Calculations on the etch step (*CH2)SiF(CH3)2 + HF(g) + NH3(g) → *CH3 + NH3(g) + SiF2(CH3)2(g) (HF breaking the last Si-C back bond, with NH3 as the proton's relay) on SiO₂(101) surface in the α-cristobalite phase with a silanol number of 4.9 OH/nm² (single silanols) (1.63 nm² cell) with rev-vdW-DF2//r2SCAN+rVV10 (remark: r2SCAN+rVV10 missed its lab check on barriers; a higher saddle may lie on the way) yield a reaction barrier measured from the adsorbed initial state of 1.67 eV, a saddle-point energy relative to the separated-reactant asymptote of 0.11 eV, an activation energy of the reverse reaction starting from the adsorbed products of 2.24 eV and an overall reaction barrier, taken as the greatest climb from any state to a later one on the energy profile including desorption of 1.67 eV.